crystal	case	theory	remark	result
amorphous Al2O3 between TiN(001) electrodes	interstitial H (3.6 Å into the electrode from the electrode's outer plane; nearest its centre are H at 0.0 Å, N at 1.0 Å and Ti at 1.9 Å) in a stack	PBEsol on r2SCAN geometries	atoms' shifts narrowly missed their lab check; one small model of the interface; the stack has a lower, rebuilt form	initial-state Ti 2p binding energy shift due to the defect, for a single atom 2.8 Å from the defect centre 0.02 eV; average initial-state Ti 2p BE shift due to the defect for 2 atoms 2.9 Å from its center 0.01 eV; initial-state N 1s binding energy shift due to the defect, for a single atom 3.1 Å from the defect centre 0.03 eV; average initial-state N 1s BE shift due to the defect for 4 atoms 3.2 Å from its center 0.05 eV
metal-insulator-metal stack (amorphous Ta2O5, TiN(001) electrodes, O excess of 5.2 atoms/nm²)	N vacancy (in the electrode's outer plane; nearest its centre are Ti at 2.1 Å, Ti at 2.3 Å and Ti at 2.3 Å) in a stack	PBEsol on r2SCAN geometries	atoms' shifts narrowly missed their lab check; one small model of the interface	initial-state Ti 2p binding energy shift due to the defect, for a single atom 2.1 Å from the defect centre -0.17 eV; mean initial-state Ti 2p core-level shift (CLS) in binding energy due to the defect for 2 atoms at 2.3 Å from its centre (lower in value of 2 inequivalent sets there) -0.29 eV; defect-induced initial-state Ti 2p binding-energy shift averaged over 2 atoms 2.3 Å from the defect center (higher-valued of 2 site types at that distance) -0.25 eV; initial-state O 1s binding energy shift due to the defect, for a single atom 2.6 Å from the defect centre -0.05 eV; initial-state O 1s binding energy shift due to the defect, for a single atom 2.7 Å from the defect centre -0.07 eV; initial-state O 1s binding energy shift due to the defect, for a single atom 2.8 Å from the defect centre -0.10 eV